We ran PET-MAD-S 1.6 (machine-learned potential) on Cd3MgSeTe3 [P3m1] and found that its volume is 33.2 Å³/atom.

When GaGeSb [R-3m] is calculated with HSE03, the volume is 27.2 Å³/atom.

We ran N12 on Ta2Ti [I4/mmm] and found that its volume is 17.3 Å³/atom.

When Na2HgSiSeTe3 [Cm] is calculated with r²SCAN, the volume is 31.1 Å³/atom.